Task: estimate the r²SCAN on HSE06 geometries result for the Ru<sub>Ge</sub> defect in diamond-cubic Ge (space group Fd-3m, no. 227) (at the measured lattice, charge -1, spin 1/2, about C3v symmetry) (remark: sensitive to the k-mesh).
Answer: total spin population on the Ge atoms 0.65 electrons and total spin population on the Ru atoms 0.35 electrons